DFT results

1. two-atom system of uncharged H and Ar in free space, CM-frame energies, classical scattering off the repulsive wall of the lowest electronic state found: scalar-relativistic CCSD(T) (remark: not checked against measurements) momentum-transfer cross section at 100 eV 0.793 Å², momentum-transfer cross section at 300 eV 0.326 Å², momentum-transfer cross section at 1000 eV 0.0903 Å², momentum-transfer cross section at 3000 eV 0.0234 Å²
2. elementary step SiClCH3* → SiCH3* + Cl* over the silicon-terminated (021) facet of C49-phase TiSi2 (axis convention a < c < b): rev-vdW-DF2 TS Si···Cl distance (bond cleavage) 2.44 angstrom, rigid-slab imaginary frequency at the first-order saddle point, given as a positive number 69 cm-1, q_ads(TS), net Bader charge -0.34 e, ZPE correction to Ea,fwd -0.02 eV